When the (10-10) surface of Na6OTe2 (P-3m1) (11.8 Å film) is calculated with HSE06 hybrid DFT, the surface energy is 0.4 J/m2.

When a sheet of silver(II) hexafluoroantimonate (P1̄) (2L) is calculated with r²SCAN+D3(BJ), the density of states within about 0.2 eV of the Fermi level is 0.338 states/eV per atom.

We ran HSE06 hybrid DFT on the (11-20) surface of RaCd2As2 (P-3m1) (9.1 Å film) and found that its surface energy is 0.5 J/m2.

We ran rVV10 on Cl incorporated on the Br sublattice (Cl_Br) in Ca₃Cu₂O₄Br₂ (I4/mmm) (25% Cl substitution) and found that its density of states within about 0.4 eV of the Fermi level is 0.156 states/eV per atom.

When the neutral Sn vacancy (V_Sn) in AuCu₂Sn₃ (R3̄c) (24 atoms per supercell, pure elements as reference) is calculated with r²SCAN+SOC (remark: doubtful: it includes the strain energy of another functional's geometry), the formation energy is 1.4 eV.

When a (010) film of MgPd3P (about 8 Å thick (on the ordered crystal's own axes), with Hg for the outermost Mg) is calculated with OFR2, the density of states within about 0.2 eV of the Fermi level is 0.569 states/eV per atom.

When the (11-20) surface of AgCu6 (R-3) (3.4 Å film) is calculated with HSE06 hybrid DFT (remark: doubtful), the work function is 4.5 eV.

We ran optB88-vdW on a sheet of PtTeSe₄ (P1̄) (3L) and found that its theoretical band gap is 0.3 eV.